Computed values

compound & space group & system & method & remark & result & measured \\
\hline
FeGaSi & I4mm, No. 107 & - & r²SCAN & - & E$_{f}$ 0.0 eV atom⁻¹ & - \\
Ti$_{3}$IrO & Cmcm, No. 63 & - & r²SCAN & - & E$_{f}$ -1.6 eV atom⁻¹ & - \\
Sr$_{2}$Zn$_{5}$Ga$_{3}$ & P$\bar{4}$m2, No. 115 & - & r²SCAN & - & magnetization M 0.0 μ_B/atom & - \\
Ag3Sn2Si3P6 & I-43m & - & r2SCAN+rVV10 & - & shear modulus G 40 GPa; Young modulus 103 GPa & - \\
Cd$_{4}$BeS$_{5}$ & I$\bar{4}$, No. 82 & - & a fit to the RPA's screening (on r2SCAN's bands) & - & screening parameter 1.26 Å⁻¹ & - \\
Pt$_{7}$SnSi$_{2}$ & I4/mmm, No. 139 & (114) surface & r²SCAN & - & surface energy 1.6 J/m2 & - \\
AuGeAs & C2, No. 5 & - & r²SCAN & - & density ρ 8.74 g/cm³; energy above the lowest-energy combination of other phases 36 meV per atom; cohesive energy E$_{c}$ 3.47 eV atom⁻¹ & - \\
NaGeNbO5 & P21/c & - & r2SCAN+rVV10 & - & computed energy band gap 3.8 eV & - \\
Zr$_{2}$As$_{3}$Se & P4mm, No. 99 & - & r²SCAN & - & E$_{f}$ -1.1 eV atom⁻¹ & - \\
TiTaRe$_{2}$ & Fm$\bar{3}$m, No. 225 & - & r²SCAN & - & bulk modulus B$_{0}$ 272 GPa & - \\
Zn$_{2}$GaPN$_{4}$ & I$\bar{4}$, No. 82 & - & r²SCAN & - & density ρ 5.63 g/cm³; energy above the lowest-energy combination of other phases 12 meV per atom; cohesive energy E$_{c}$ 4.14 eV atom⁻¹ & - \\
CuCdGaS3 & Cm & Ca on Ga's site & the study of a defect (r2SCAN, along one configuration coordinate) & - & defect emission linewidth (FWHM) at room temperature 0.20 eV & - \\
Li3Zn3Ge6O16 & P21 & - & r²SCAN & - & bulk modulus B$_{0}$ 148 GPa & - \\
Cu2ZnSiS4 & Pmn21 & (120) surface & r²SCAN & - & r2SCAN-calculated energy of nondissociative adsorption of H$_{2}$ -0.06 eV & - \\
Mg$_{3}$Co$_{2}$O$_{7}$ & P2/c, No. 13 & - & HSE06 & - & computed energy band gap 1.6 eV & - \\
Li$_{4}$V$_{5}$O$_{10}$ & P1, No. 1 & - & r2SCAN+U & - & E$_{f}$ -2.5 eV atom⁻¹ & - \\
Pd3AuBi6Sb2 & R-3 & (10-11) surface & RPBE & - & DFT-RPBE adsorption energy E$_{ads}$ of H 0.44 eV; DFT-RPBE adsorption energy E$_{ads}$ of O 0.98 eV; RPBE adsorption energy of H relative to that of O -0.54 eV & - \\
Li$_{2}$SiO$_{3}$ & Cmc2$_{1}$, No. 36 & - & DD-RSH-CAM & - & computed energy by which the lowest direct gap exceeds the band gap with the DD-RSH-CAM functional 0.35 eV & - \\
Nd$_{3}$CuGa$_{3}$ & C2/m, No. 12 & (20$\bar{1}$) surface & RPBE & - & DFT-RPBE adsorption energy E$_{ads}$ of H -0.29 eV; E$_{ads}$ of CH$_{3}$ (RPBE) 0.66 eV; RPBE adsorption energy difference ΔE_H − ΔE_CH$_{3}$ -0.96 eV & - \\
K$_{2}$Mn$_{3}$I$_{8}$ & R$\bar{3}$m, No. 166 & - & r2SCAN+U+rVV10 & - & density ρ 4.14 g/cm³; energy above the lowest-energy combination of other phases 38 meV per atom & - \\
BaCuSb2 & P4/nmm & (100) surface & r2SCAN+rVV10 & - & surface energy 0.7 J/m2 & - \\
ZrTa$_{3}$C$_{4}$ & Cmmm, No. 65 & - & r²SCAN & - & shear modulus G 222 GPa; Young modulus 538 GPa & - \\
ZnInGaSe$_{4}$ & I$\bar{4}$, No. 82 & (101) surface & r2SCAN+rVV10 & - & surface energy 0.7 J/m2 & - \\
BaSrPrNbO$_{6}$ & P2$_{1}$, No. 4 & - & r2SCAN+rVV10 & - & V/N 15 Å^3/atom & - \\
Ca(N$_{3}$)$_{2}$ & Fddd, No. 70 & - & r²SCAN & - & E$_{f}$ -0.2 eV atom⁻¹ & formation enthalpy 3.5 kcal/mol (298 K) \\
Cu$_{2}$Mg$_{28}$AlSbO$_{32}$ & Cmmm, No. 65 & - & r2SCANh & - & computed E$_{g}$ (with SOC) 2.35 eV; density ρ 4.01 g/cm³; energy above the lowest-energy combination of other phases 110 meV per atom & - \\
rutile MoO$_{2}$ & P4$_{2}$/mnm, No. 136 & - & r2SCAN+U & - & bulk modulus B$_{0}$ 245 GPa & - \\
BaGa$_{2}$Se$_{2}$S$_{2}$ & Cccm, No. 66 & - & HSE06 & - & computed min. direct gap 3.55 eV & - \\
Fe$_{7}$Ni & Im$\bar{3}$m, No. 229 & - & r²SCAN & - & magnetization M 2.5 μ_B/atom & - \\
Ho$_{3}$Cu$_{4}$Ge$_{4}$ & Immm, No. 71 & - & r²SCAN & 4f moments left out & magnetization M 0.0 μ_B/atom & - \\
ZnSe & P6$_{3}$mc, No. 186 & - & r2SCAN+rVV10 & - & electron density-of-states effective mass 0.13 m_e; hole density-of-states effective mass 1.62 m_e; minimum CB to CB+1 separation ΔE$_{min}$ around the CBM 0.59 eV; m*$_{e}$ along the lightest axis 0.13 m_e; largest principal value of the conduction-band effective mass tensor 0.13 m_e; energy separation between the CBM and the opposite-spin conduction band edge 0.00 eV & ZnSe (phase not stated): electron mass 0.17 m_e (300 K, zincblende and wurtzite not distinguished) \\
Cs$_{2}$MnF$_{8}$ & Pnma, No. 62 & - & HSE06 & - & computed min. direct gap 2.18 eV; computed E$_{g}$ (with SOC) 2.18 eV & - \\